First-principles data

Within r2SCAN meta-GGA, Mg2Sn2GeO8 in C2 is found to have an average volume per atom of 11.7 Å³ per atom.